Simulation summary

Q: What does HSE06 hybrid DFT give for Cs2MnF2Cl4 (100) (I4/mmm, no. 139) (d_slab = 10.3 Å)?
A: The computed bandgap is 1.79 eV.

Q: What does rMS-RPBEl give for Ge substituting for Ga in Sc10Ga3As3 (P-62m) (1 in 6)?
A: The mean density of states in a window of roughly ±0.4 eV centred on EF is 0.659 states/eV per atom.